{"formula": "product adduct in the gas-phase ligand-exchange reaction of Ga(CH3)3 with BH3 to give GaH(CH3)2 and BH2CH3", "case": "singlet state", "xc": "ωB97X-D3(BJ)", "length of the Ga–C bond that is cleaved in the reaction [Å]": 3.38, "Mayer bond order for the gallium–carbon bond that undergoes cleavage in the reaction": 0.00, "length of the B–H bond that is cleaved in the reaction [Å]": 1.30, "Mayer bond order for the boron–hydrogen bond that undergoes cleavage in the reaction": 0.52, "gallium–hydrogen distance for the bond that the reaction forms [Å]": 1.78, "Mayer bond index of the Ga-H bond that the reaction creates": 0.42}
{"formula": "gaseous GaMe(NH2)⁺", "case": "singlet, cation of: amido(methyl)gallium", "xc": "ωB97X-D3(BJ)", "distance between the gallium and carbon atoms [Å]": 1.900, "distance between the gallium and nitrogen atoms [Å]": 1.748, "θ(C–Ga–N) [degrees]": 180}
{"formula": "gaseous Ga(vinyl)2", "case": "name: divinylgallium", "xc": "ωB97X-D3(BJ)", "distance from the gallium centre to a ligand carbon atom [Å]": 1.974, "∠C–Ga–C [degrees]": 121}
{"formula": "gaseous GaMeF", "case": "name: fluoro(methyl)gallium", "xc": "ωB97X-D3(BJ)", "distance between the gallium and carbon atoms [Å]": 2.002, "distance between the gallium and fluorine atoms [Å]": 1.781, "θ(C–Ga–F) [degrees]": 113}